- MgNbPt2 in P4/mmm, No. 123: r2SCAN lowest zone-center optical phonon frequency (negative if imaginary) 90.01 cm-1
- In2AlP2As in I-4m2, No. 119, +1.6% biaxial (001) strain at constant perpendicular cell length: PET-OMAD-S+D3(BJ) (machine-learned potential) lowest zone-center optical phonon frequency (negative if imaginary) 53.79 cm-1